OFR2 run on Sr₂CuGe (space group R3m) finished: average DOS within approximately ±0.2 eV of the Fermi level = 0.749 states/eV per atom, Fermi velocity averaged over the Fermi surface = 2.960 10⁵ m/s
vdW-DF2 run on BaMg5P4 (space group P-3m1), +1.5% uniaxial strain along [1-100] finished: ΔE vs. the undeformed cell = 0.393 meV per atom, σ (uniaxial, tension positive) = 0.457 GPa